Calculated properties

Formula & Case & Theory & Remark & O 1s BE shift (initial state only) vs. mean O BE of the defect-free film [eV] & Defect-induced initial-state shift in the O 1s binding energy of the same atom [eV] \\
\hline
InGaZnO$_4$ in a low-density amorphous state at 4.75 g/cm³ & O atom (bonded to 1 In and 3 Ga; 3.70 Å from the defect) at an O vacancy (charge +2; the missing O was bonded to 1 In, 1 Ga and 2 Zn; nearest metals Zn at 2.0 Å, Ga at 2.1 Å, Zn at 2.1 Å, In at 2.9 Å and Zn at 3.1 Å) & r2SCAN & not checked against measurements; a learned potential made the glass; without the cell's charged background, about 0.2 eV higher per unit of positive charge; with the core hole its sign may differ & 1.08 & 0.30 \\